First-principles data

With MACE-MPA-0 (machine-learned potential), we obtain for ScLiTl$_{2}$F$_{6}$ in Fm-3m, #225 (pressurized to 6 GPa) a Hill shear modulus of 25.33 GPa, an isotropic Young's modulus in the Voigt–Reuss–Hill (VRH) scheme of 67.36 GPa, a C11 of 89.11 GPa, a C12 of 54.49 GPa, a C44 of 32.69 GPa and a Poisson's ratio from the Hill-averaged bulk and shear moduli of 0.330. Calculations on Al$_{3}$Cu$_{3}$Ni$_{2}$ in P-6m2, #187 with DFT (PBEsol) yield a V/N of 12.9 A^3/atom.